HSE predicts that hexagonal elpasolite Cs₂F₆GaNa has a calculated band gap of 8.75 eV.
HSE gives tetragonal FGd₄Na₅O₁₆Si₄ [I4̄] a calculated band gap of 6.51 eV.